DFT results

Within MACE-MPA-0 (machine-learned potential), the (001) surface of MnP-type NiSi (slab thickness = 8.3 Å) is found to have a specific surface energy of 1.9 J m-2.
Within PBEsol, the (100) surface of Si3C2Ge [Imm2] (8.0 Å film) is found to have a specific surface energy of 1.6 J m-2.
Within PBEsol, the (100) surface of tetragonal LaScSb [I4/mmm, #139] (slab thickness = 6.7 Å) is found to have a mean nearest-neighbor separation of 3.072 angstrom, a slab thickness between the outermost nuclei of 4.804 angstrom and a minimum nearest-neighbour distance of 2.980 angstrom.
SiO2 [C2] was studied in PBEsol, where its a-axis length equals 6.866 angstrom, its cell parameter along the b axis equals 7.669 angstrom and its lattice parameter c equals 6.777 angstrom.